a Ga dangling bond (backed by three N) near the interface of HfO2 on GaN(0001) (0.7 Å into the GaN from interface 1, the Ga face, (0001), of GaN against HfO2, total charge 0, reaction: Ga-H + H2O → Ga-OH + H2) was studied in r2SCAN + harmonic transition-state theory (remark: one path at one site in one model; only H's modes are counted, with one too many at the saddle; no tunnelling; not checked against measurements), where its kinetic isotope effect on the forward rate, hydrogen over deuterium (at 125 °C) equals 2.0, its kinetic isotope effect on the forward rate, hydrogen over deuterium (at 400 °C) equals 1.3, its kinetic isotope effect on the reverse rate, hydrogen over deuterium (at 125 °C) equals 1.2 and its kinetic isotope effect on the reverse rate, hydrogen over deuterium (at 400 °C) equals 1.1.

Within r2SCAN meta-GGA, diffusion of the pair of substitutional Cu and a vacancy on Ni sites along the (011) twin boundary in MnP-type NiSi (remark: not checked against measurements) is found to have a segregation energy from the same defect in bulk NiSi (negative if bound) of -0.50 eV.

Within HSE06 hybrid DFT, fluorine at the oxygen position paired with yttrium at the aluminum position in corundum (Al₂O₃) (charge 0, spin 1/2, about C1 symmetry, nucleus: Y with 6 O at 2.08 to 2.97 Å and 1 F at 2.12 Å, part of the defect and with the most spin) (remark: hardly checked against measurements for such a metal; this charge is never the stable one; the orbital term is left out, and may be large; the isotropic part lacks core polarization) is found to have an isotropic ⁸⁹Y hyperfine coupling a of -51.4 MHz and an axial ⁸⁹Y hyperfine coupling b (A∥ = a + 2b) of -6.46 MHz.

An O atom (bonded to C and Hf, and to Si of the surface) of intact adsorbed Hf(MeCp)2Me(OMe) on a-SiO₂ (4.1 F/nm²) (surface concentration Γ = 0.69 nm⁻²) was studied in r2SCAN+rVV10 (remark: one small patch, and a learned potential made the glass; the surface is metastable, as it has a lower form; partly dissociated, with a bond stretched by over 18%), where its bond length O-C equals 1.43 Å, its bond length O-Hf equals 2.34 Å, its bond length O-Si (to the surface) equals 1.71 Å and its height above the adsorbate-free surface's top heavy atom equals -0.2 Å.

Within r2SCAN+rVV10, the reaction Zn-O + HCl → Zn-Cl + H-O of one molecule with one Zn-O bond in non-crystalline InGaZnO₄ (FS, typical 1.98 Å Zn–O bond with attacked Zn (4 O) and leaving O (3 Zn, 1 In, angles to the bond 86°, 109°, 114°)) (remark: a learned potential made the glass; other bonds change too; the molecule falls apart with no barrier; the attacked bond doesn't fully break) is found to have a distance from the attacked Zn to the leaving O of 2.14 Å, a distance from the attacked Zn to the molecule's Cl of 2.32 Å, a distance from the molecule's Cl to the transferred H of 2.49 Å and a distance from the leaving O to the transferred H of 1.00 Å.

Within HSE06 ΔSCF on r2SCAN+rVV10 geometries, a surface O atom (bonded to H and In, and to Mg of the adsorbate; 0.7 Å above the adsorbate-free surface's top heavy atom) beside the adsorbed product of the step O-H* + MgCp2 → O-Mg(C5H5)* + CpH on hydroxylated bixbyite In₂O₃(111) substrate with 3.4 × 10¹⁴ bridging OH groups/cm² (surface concentration Γ = 0.56 nm⁻²) (remark: its lab check passed, but had no case like this; the product may have lower forms) is found to have a core-level O 1s binding energy (from the vacuum level of the adsorbate-free surface, calibrated to one measured line) of 535.77 eV and a core-level O 1s binding-energy shift (relative to the substrate's own line) of 1.94 eV.

Carbon at the oxygen position paired with nitrogen at the oxygen position in monoclinic ZrO₂ (charge +2, spin 1/2, on the O site with 3 Zr at a mean 2.09 Å and the O site with 3 Zr at a mean 2.09 Å, about C1 symmetry, nucleus: N with 1 C at 1.23 Å and 3 Zr at 2.28 to 2.66 Å, part of the defect, 1.23 Å from the atom with the most spin) was studied in HSE06 hybrid DFT, where its isotropic ¹⁴N hyperfine coupling a equals -0.10 MHz, its axial ¹⁴N hyperfine coupling b (A∥ = a + 2b) equals 9.91 MHz, its quadrupole coupling eQVzz/h of ¹⁴N equals 2.23 MHz, its field-gradient asymmetry η equals 0.89, its net spin on the atom (in its Voronoi cell) equals 0.203 electrons and its net s spin on the atom (in its PAW sphere) equals 0.002 electrons.

Within HISS, a Ge dangling bond (backed by three Si) with N in place of the Ge near the interface of SiO2 on relaxed Si0.75Ge0.25(001) (depth in Si₀.₇₅Ge₀.₂₅ = 0.6 Å, relative to interface 2) (remark: one site in one model; one charge is only metastable; the same calculation in HSE06 missed its lab check) is found to have a transition level above valence band of Si0.75Ge0.25 (0/-1) of 1.79 eV, a transition level above valence band of Si0.75Ge0.25 (0/-2) of 1.68 eV and a transition level above valence band of Si0.75Ge0.25 (-1/-2) of 1.57 eV.

A bismuth substitutional paired with a sulfur substitutional in Ge-I (at the experimental lattice parameters, charge state +1) was studied in r2SCAN meta-GGA, where its Bader charge of Ge (mean over 3 atoms 2.7 Å from the defect's centre) equals 0.24 e, its Bader charge of Ge (mean over 3 atoms 3.9 Å from the defect's centre) equals -0.04 e, its Bader charge of Ge (mean over 5 atoms 4.0 Å from the defect's centre) equals 0.00 e, its Bader charge of Ge (mean over 3 atoms 4.4 Å from the defect's centre) equals 0.03 e and its Bader charge of Ge (mean over 3 atoms 5.0 Å from the defect's centre) equals 0.01 e.

Within r2SCAN meta-GGA, an O atom (bonded to 3 In; 2.89 Å from the defect) at an O vacancy (charge +2; the missing O was bonded to 2 In and 1 Ga; nearest metals Ga at 2.1 Å, In at 2.3 Å, In at 2.4 Å, In at 3.4 Å and In at 3.6 Å) in amorphous In-Ga mixed oxide with a molar In-to-Ga ratio of 2:1 (remark: such values missed their lab check; a learned potential made the glass) is found to have a quadrupole coupling C_Q of ¹⁷O of 5.73 MHz and a field-gradient asymmetry η of 0.26.

InAs [F4̄3m] (fully relaxed (110)[001] shear deformation) was studied in r2SCAN meta-GGA, where its true shear stress (at 1.4% shear strain) equals 0.53 GPa, its true shear stress (at 3.5% shear strain) equals 1.34 GPa, its true shear stress (at 7% shear strain) equals 2.70 GPa, its true shear stress (at 10.5% shear strain) equals 4.02 GPa, its true shear stress (at 14% shear strain) equals 5.33 GPa and its true shear stress (at 17.5% shear strain) equals 6.58 GPa.

Within ωB97M-V//ωB97X-D3(BJ), the gas-phase reaction Rh(C5H5)(C4H6) + CH₃OH → Rh(CH₂CHCHCH₂)(CH₃O) + C5H6 (remark: this method missed its lab check on activation energies; the saddle lies below the separated products) is found to have an activation enthalpy at 298 K (from separated reactants, singlet path) of 134.7 kJ/mol.

Within RPBE//rev-vdW-DF2, F-precovered Rh(111) (9.9 F per nm²) with adsorbed HCO (surface cell area 1.01 nm²) (remark: the same calculation in rev-vdW-DF2 missed its lab check on clean surfaces) is found to have a formation energy (against CH4(g), H2O(g) and H2(g)) of 2.37 eV.

an O vacancy with added N near the interface of orthorhombic HfO₂(100) on amorphous SiO₂ (0.3 Å beyond interface 1, inside orthorhombic HfO₂) was studied in TASK (remark: one site in one model; the defect moves or rebonds away from this site; includes a wider rearrangement of the stack; the same calculation in HSE06 missed its lab check), where its transition level above valence band of orthorhombic HfO2 (+5/0) equals 1.49 eV and its transition level above valence band of orthorhombic HfO2 (+5/-1) equals 1.48 eV.

WCl₅(ads) → WCl₄(ads) + Cl(ads) on Si-terminated tetragonal WSi₂(112), N(CH₃)₂-precovered at 3.2 nm⁻² (surface cell area 1.24 nm²) was studied in r2SCAN+rVV10//rev-vdW-DF2 (remark: the same calculation in rev-vdW-DF2 missed its lab check on clean surfaces' barriers; only an estimate, as no saddle converged), where its activation barrier from the adsorbed reactant equals 0.04 eV, its energy of the transition state relative to the gas-phase reactant equals -1.91 eV and its energy of the transition state less that on the clean surface, both relative to the gas equals 1.22 eV.

Within optB88-vdW//rev-vdW-DF2, CH₄(ads) on (Al,Sc)-terminated Al₃Sc(111) with CH₃(ads) already present at 8.6 nm⁻² (surface cell area 1.16 nm²) (remark: the same calculation in rev-vdW-DF2 missed its lab check on clean surfaces) is found to have an adsorption energy (negative if bound) of -0.22 eV and a change in adsorption energy from the clean surface (positive if weaker) of -0.01 eV.

Within DLPNO-CCSD(T)/CBS//B3LYP-D4 plus ωB97M-V/SMD solvation, hydrolysis of the Ga–P bond in the GaP cluster model Ga(OH)₂(H₂O)-PH₂ by H2O in aqueous solution (1 further explicit water, in pure water, hydrolysis) (remark: this method missed its lab check; in ωB97M-V/SMD it lies below a neighboring minimum, so is no barrier from that side; includes the metal's uptake of water; the metal may hold too few waters) is found to have a Gibbs energy of the second transition state relative to the separated reactants (Ga-P breaks, 25 °C) of 18.6 kJ/mol.

Palladium at the silicon position in Si₂CN₄ [Aea2] was studied in r2SCAN meta-GGA (remark: this charge state isn't settled), where its Bader charge of the Pd atom (defect charge +2) equals 1.19 e.

Within HSE06 hybrid DFT, gold at the aluminum position in wurtzite AlN [P6₃mc] (charge +1, spin 3/2, about C3v symmetry, nucleus: N with 4 Al at 1.87 to 1.90 Å, 4.8 Å from the atom with the most spin, mean of 6 alike) is found to have a principal ¹⁴N hyperfine value (smallest in size) of 0.22 MHz, a principal ¹⁴N hyperfine value (middle in size) of 0.23 MHz, a principal ¹⁴N hyperfine value (largest in size) of 1.83 MHz and a core-polarization part of the isotropic ¹⁴N hyperfine coupling of -0.48 MHz.

Mg/Si co-substituted wurtzite GaN with cation-site fractions of 16.7% Mg and 16.7% Si ((0001) film biaxially strained by 0%, one Ga₃₂Mg₈Si₈N₄₈ SQS, P reversal in 48 f.u., lowest path found, path unconstrained) was studied in r2SCAN+rVV10, where its volume per cation site (at the transition state) equals 22.65 Å³, its c/a ratio (at the transition state) equals 1.650 and its computed band gap (at the transition state) equals 2.28 eV.

Within spin-polarized r2SCAN+rVV10 on geometries relaxed without spin, a shorted capacitor of polar (Pca21) Hf0.5Zr0.5O2 (001) between O-ended IrO2(100) electrodes (10 cation planes thick, ordered alloy, rutile IrO2 strained to fit the film, abrupt single-domain model, polarization counted from cubic fluorite) (remark: the same calculation in HSE06 missed its lab check; the film became distorted at an interface) is found to have an electron barrier (interface that the polarization points away from) of 3.64 eV, an electron barrier (interface that the polarization points toward) of 1.61 eV, a hole barrier (interface that the polarization points away from) of 0.95 eV and a hole barrier (interface that the polarization points toward) of 2.97 eV.

Within HSE06 ΔSCF on r2SCAN geometries, tantalum at the hafnium position paired with an oxygen self-interstitial in HfZrO₄ [Pc] (polar orthorhombic phase, Hf and Zr in alternate (001) planes, charge -1, atom: O with 1 Ta at 2.04 Å, 2 Zr at 2.10 to 2.12 Å and 5 O at 2.29 to 2.52 Å, part of the defect) (remark: such values missed their lab check) is found to have a core-level O 1s binding-energy shift (relative to the mean over O's sites in the perfect crystal) of -0.71 eV.

Within PBEsol with a finer k-mesh on r2SCAN+rVV10 geometries, a zero-bias junction of FE Hf₀.₅Zr₀.₅O₂(001) (Pca2_1) with Ti-terminated TiN(111) on both sides (8 cation planes thick, ordered alloy, rock-salt TiN strained to fit the film, abrupt single-domain model, polarization counted from cubic fluorite, with Nb in place of all the outermost cations and 1/2 O added for each outermost cation at its top interface) (remark: not checked against measurements) is found to have an energy difference between the polarities (polarized up minus down) of -0.32 J/m².

An O atom (in C12H10Co2O6; bonded to C, and to Hf of the surface; O-C 1.25 Å, O-surface Hf 2.14 Å) of reacted dicobalt hexacarbonyl tert-butylacetylene (rearranged) on clean monoclinic HfO₂(1̄11) slab (surface concentration Γ = 0.76 nm⁻²) was studied in r2SCAN ΔSCF on r2SCAN+rVV10 geometries (remark: its lab check passed, but had no case like this; other products may be lower), where its initial-state part of the O 1s shift (relative to the substrate's own line) equals 1.36 eV.

Potassium at the titanium position in tetragonal perovskite BaTiO₃ (dopant-favourable growth limit, (Δμ_K, Δμ_Ti) = (-1.89, -8.88) eV with respect to the elements) was studied in r2SCAN with HSE06 band edges (remark: the perfect host is probably unstable at 0 K; not checked against measurements), where its formation energy with Fermi level at valence band top (charge +1) equals 3.59 eV, its formation energy with Fermi level at valence band top (charge -1) equals 5.40 eV, its formation energy with Fermi level at valence band top (charge -3) equals 7.10 eV and its formation energy with Fermi level in mid gap equals 2.14 eV.

Within RPBE on r2SCAN geometries, a single interstitial Pt atom in a-Ta₃₆Si₁₄N₅₀ (largest-void insertion with ionic relaxation, mean of the per-site values) (remark: the same calculation in r2SCAN missed its lab check; a learned potential made the glass; the glass settled further at some sites; an estimate, as the glass settled further at some sites; single hops understate the barrier to diffusion) is found to have a solution energy at the easiest hop's saddle (against bulk Pt) of 1.53 eV.

atomic H adsorbed on Al-terminated γ-TiAl(110) precovered with 15.3 Al per nm² (1.37 nm² cell) was studied in r2SCAN+rVV10//rev-vdW-DF2 (remark: the same calculation in rev-vdW-DF2 missed its lab check on clean surfaces; the slab's lower magnetic state isn't used), where its formation energy (against H2(g)) equals -0.47 eV and its change in adsorption energy from the clean surface (positive if weaker) equals 0.17 eV.

Within rev-vdW-DF2, the band of the umbrella of GeH3 bonded to Ge (one mode per cell) at the reacting site after the step GeH4(g) → GeH3* + H* (at two bonded surface atoms (bare Ge and bare Ge)) on otherwise H-covered Si(110) (1.3 nm² cell) (remark: not checked against measurements; the product may have lower forms) is found to have an infrared intensity (per cell, field normal to the surface) of 90 km/mol.

Within HSE06 ΔSCF on r2SCAN geometries, a Zn atom (neighbours O at 1.92, 1.93, 1.98 and 2.08 Å; nearest metal Ga at 2.84 Å) in amorphous In-Ga-Zn oxide (In:Ga:Zn = 2:3:1) (defect-free, quenched sample 6) (remark: not checked against measurements; a learned potential made the glass) is found to have a core-level Zn 2p binding-energy shift (relative to its element's mean in the defect-free film) of 0.16 eV.

An O atom (bonded to 2 Ga and 2 Zn; 2.98 Å from the defect) at an O vacancy (charge +2; the missing O was bonded to 2 Ga and 1 Zn; nearest metals Zn at 2.0 Å, Ga at 2.4 Å, Ga at 3.0 Å, Zn at 3.5 Å and In at 3.6 Å) in amorphous In-Ga-Zn-O (In:Ga:Zn = 1:4:1) was studied in r2SCAN meta-GGA (remark: not checked against measurements; a learned potential made the glass; without the cell's charged background, about 0.2 eV higher per unit of positive charge; with the core hole its sign may differ), where its initial-state O 1s binding-energy shift (relative to its element's mean in the defect-free film) equals 0.33 eV and its initial-state O 1s binding-energy shift (relative to the same atom without the defect) equals 0.26 eV.

the elementary step Ta(CH₃)₃Cl₂* → Ta(CH₃)₂Cl₂* + CH₃* over the Al termination of Al₃Ta(110) in the presence of preadsorbed hydrogen (17.2 atoms/nm²) (surface cell area 1.4 nm²) was studied in RPBE//rev-vdW-DF2 (remark: the surface itself rearranges; the layer rearranges into a higher form than its reference, and a lower one may exist; the search may have missed a lower arrangement of the layer; may include a further rebuilding of the surface; only an estimate, as no saddle converged; DFT didn't follow the whole path; the reactant is unbound in this method, so this means little), where its activation barrier from the adsorbed reactant equals 1.30 eV.

An oxygen-site vacancy paired with hydrogen in an interstitial position in wurtzite BeO [P6₃mc] (C1 geometry, q = -3) was studied in r2SCAN meta-GGA, where its bond length H-Be (the shortest at the defect, 104-site cell, one k-point) equals 1.356 Å and its net spin moment equals 0 μB.